Simulation summary

Calculations on MoCl5 adsorbed on a full inhibitor layer of acetylacetone (enol) (bound by Hacac → C5H7O2* + ½ H2; 2.7 per nm²) on bare W(110) (1.48 nm² cell) with r2SCAN+rVV10 (remark: not checked against measurements; the inhibitors move aside, over an unknown barrier) yield an adsorption energy for molecular (undissociated) adsorption, negative if favourable of -1.70 eV. Calculations on MoO2Cl2 adsorbed on a full inhibitor layer of pinacolborane (bound by HBpin + H* → BC6H12O2* + H2; 2.8 per nm²) on non-crystalline SiO2 with 4.1 surface OH groups per square nanometer (1.45 nm² cell) with r2SCAN+rVV10 (remark: not checked against measurements; one patch of a glass that a learned potential made; the reference layer relaxed to a lower form; the slab has a lower form) yield an adsorption energy for molecular (undissociated) adsorption, negative if favourable of -0.47 eV. With r2SCAN+rVV10, we obtain for pentakis(dimethylamido)tantalum adsorbed on a full inhibitor layer of acetic acid (bound by AcOH → C2H3O2* + ½ H2; 7.6 per nm²), less one molecule per cell, on clean (0001) facet of Ru (1.57 nm² cell) (remark: not checked against measurements) an adsorption energy for molecular (undissociated) adsorption, negative if favourable of -0.62 eV. With optB88-vdW//r2SCAN+rVV10, we obtain for tricarbonyl(trimethylenemethane)ruthenium adsorbed on a full inhibitor layer of 2,2,6,6-tetramethyl-3,5-heptanedione (enol) (bound by Hthd + NH2* → C11H19O2* + NH3; 1.7 per nm²), less one molecule per cell, on a-Si3N4 with an areal density of 4.3 per nm² for NH2 and 4.3 per nm² for NH (1.16 nm² cell) (remark: not checked against measurements; one patch of a glass that a learned potential made; the reference layer relaxed to a lower form; the slab has a lower form) an adsorption energy for molecular (undissociated) adsorption, negative if favourable of -0.95 eV. With rev-vdW-DF2//r2SCAN+rVV10, we obtain for bis(tert-butylimido)bis(dimethylamido)molybdenum adsorbed on a full inhibitor layer of butanal (bound by butanal → C4H7O* + ½ H2; 5.6 per nm²) on clean (100) surface of TiN (1.78 nm² cell) (remark: not checked against measurements; its electronic state is in doubt) an adsorption energy for molecular (undissociated) adsorption, negative if favourable of -0.59 eV. With HSE06-D3(BJ)//r2SCAN+rVV10, we obtain for tetrakis(tert-butoxo)hafnium adsorbed on a full inhibitor layer of bis(dimethylamino)dimethylsilane (bound by SiMe2(NMe2)2 + H* → SiC4H12N* + C2H7N; 1.7 per nm²) on non-crystalline HfO2 with 6.7 surface OH groups per square nanometer (1.19 nm² cell) (remark: not checked against measurements; crowded by its periodic images; one patch of a glass that a learned potential made) an adsorption energy for molecular (undissociated) adsorption, negative if favourable of -1.28 eV. With rev-vdW-DF2//r2SCAN+rVV10, we obtain for MoOCl4 adsorbed on a full inhibitor layer of acetylacetone (enol) (bound by Hacac → C5H7O2* + ½ H2; 3.3 per nm²) on clean (110) facet of Mo (1.54 nm² cell) (remark: not checked against measurements; the adsorbed precursor is ionized, so this holds only at about one per cell) an adsorption energy for molecular (undissociated) adsorption, negative if favourable of -1.69 eV. Calculations on H2 adsorbed on a full inhibitor layer of butylphosphonic acid (bound by BuPO3H2 → PC4H10O3* + ½ H2; 5.4 per nm²) on clean (111) facet of Cu (1.48 nm² cell) with optB88-vdW//r2SCAN+rVV10 (remark: r2SCAN+rVV10 missed its lab check on layers' densities and losses; includes a rearrangement of the surface) yield an adsorption energy for molecular (undissociated) adsorption, negative if favourable of -0.05 eV.